Calculations on PdCuAsO [P4/nmm] (at 300 K) with r2SCAN yield a median free path (heat carriers) of 11 nm, a median speed (heat carriers) of 2.6 km/s and a median lifetime (heat carriers) of 4.5 ps.

Calculations on La3CuGeSe7 [P63] (at 300 K) with r²SCAN+rVV10 yield a median free path (heat carriers) of 41 nm, a median speed (heat carriers) of 2.1 km/s and a median lifetime (heat carriers) of 20 ps.

Calculations on orthorhombic DySeO3Cl [#62] (at 600 K) with r2SCAN yield a median free path (heat carriers) of 8.8 nm, a median speed (heat carriers) of 2.2 km/s and a median lifetime (heat carriers) of 2.8 ps.

With r²SCAN+rVV10, we obtain for tetragonal potassium gadolinium telluride KGdTe4 [#125] (at 600 K) a median free path (heat carriers) of 9.5 nm, a median speed (heat carriers) of 1.7 km/s and a median lifetime (heat carriers) of 4.6 ps.